According to r2SCAN, MgRuZn$_{3}$ (P2/m) has a states at the Fermi level of 0.41 per eV per atom. According to r2SCAN, MoNi$_{12}$In$_{3}$ (P4/mmm) has a states at the Fermi level of 0.47 per eV per atom.